DFT results

## GaAs, Niᵢ, lowest-energy configuration for each charge state
DD-r²SCAN results
relaxation volume (charge +1, Fermi level at the valence band top): 7.0 Å³
relaxation volume (charge +1, Fermi level at the conduction band bottom): 25.2 Å³
slope of the formation energy with tensile biaxial strain in the (001) plane (charge +1, Fermi level at the valence band top, minimum over orientations): -70 meV/%
slope of the formation energy with tensile biaxial strain in the (001) plane (charge +1, Fermi level at the valence band top, maximum over orientations): -21 meV/%
slope of the formation energy with tensile strain under uniaxial stress along [110] (charge +1, Fermi level at the valence band top, minimum over orientations): -35 meV/%
slope of the formation energy with tensile strain under uniaxial stress along [110] (charge +1, Fermi level at the valence band top, maximum over orientations): -10 meV/%

## rhombohedral LaAlO3 (space group R-3c), interstitial Sb, in the lowest form on its migration path
r²SCAN results
remark: rough, as the host's stress is far from linear; a rival form or path lies close; not checked against measurements
relaxation volume (charge +3, Fermi level at the valence band top): 33.7 Å³
relaxation volume (charge +3, Fermi level at the conduction band bottom): 30.9 Å³

## 4H-SiC, (Al_Si + Oᵢ) complex, lowest-energy configuration for each charge state
HSE results
remark: not checked against measurements
relaxation volume (charge 0): 13.0 Å³
slope of the formation energy with tensile biaxial strain in the (001) plane (charge 0): -290 meV/%
slope of the formation energy with tensile strain under uniaxial stress along [100] (charge 0, minimum over orientations): -139 meV/%
slope of the formation energy with tensile strain under uniaxial stress along [100] (charge 0, maximum over orientations): -66 meV/%

## zinc blende Si₀.₅Ge₀.₅, Tc_Si, ordered alloy, ground-state structure in each charge state
DD-r²SCAN results
remark: not checked against measurements
relaxation volume (charge -1, Fermi level at the valence band top): 2.0 Å³
relaxation volume (charge -1, Fermi level at the conduction band bottom): 4.6 Å³
slope of the formation energy with tensile biaxial strain in the (001) plane (charge -1, Fermi level at the valence band top): -14 meV/%
slope of the formation energy with tensile strain under uniaxial stress along [110] (charge -1, Fermi level at the valence band top): -7 meV/%

## c-BAs, Ptᵢ, at the global minimum of its migration energy profile
r²SCAN results
remark: not checked against measurements
relaxation volume (charge 0): 24.2 Å³

## Ge, (N_Ge + Si_Ge) complex, lowest-energy configuration for each charge state
DD-r²SCAN results
relaxation volume (charge -1, Fermi level at the valence band top): -23.4 Å³
relaxation volume (charge -1, Fermi level at the conduction band bottom): -31.1 Å³
slope of the formation energy with tensile biaxial strain in the (001) plane (charge -1, Fermi level at the valence band top, minimum over orientations): 123 meV/%
slope of the formation energy with tensile biaxial strain in the (001) plane (charge -1, Fermi level at the valence band top, maximum over orientations): 149 meV/%
slope of the formation energy with tensile strain under uniaxial stress along [110] (charge -1, Fermi level at the valence band top, minimum over orientations): -11 meV/%
slope of the formation energy with tensile strain under uniaxial stress along [110] (charge -1, Fermi level at the valence band top, maximum over orientations): 139 meV/%

## monoclinic ZrO₂ (space group P2₁/c, no. 14), (Ga_Zr + Nb_Zr) complex, lowest-energy configuration for each charge state
HSE results
remark: not checked against measurements
relaxation volume (charge -1, Fermi level at the valence band top): -4.4 Å³
relaxation volume (charge -1, Fermi level at the conduction band bottom): -3.8 Å³

## theta-Al₂O₃, Brᵢ, at the global minimum of its migration energy profile
r²SCAN results
remark: not checked against measurements
relaxation volume (charge +1, Fermi level at the valence band top): 19.4 Å³
relaxation volume (charge +1, Fermi level at the conduction band bottom): 26.5 Å³